Simulation summary

GGA-PBEsol predicts that Sc2YGa2N5 (space group #160) has a theoretical lowest direct band-gap energy E_dir of 1.372 eV.
LDA predicts that Tl2SnTe3 (space group #12) ((001) in-plane biaxial strain of +2.4%, no out-of-plane cell relaxation) has a strain energy per atom of 7.404 meV/atom and a half-trace of the in-plane stress tensor (compression negative) of 1.393 GPa.
PET-OMat-S (machine-learned potential) gives Mn2PBr (space group #156) (remark: not the ground state; doubtful: it relaxed to a cell whose proportions differ from the given one's by over 8%) a minimum optical phonon frequency ω_min at the Γ point (imaginary modes negative) of 27.93 cm⁻¹.
GGA-PBE predicts that LaRu2As2 (space group #139) has a cell volume per atom of 19.2 Å3/atom.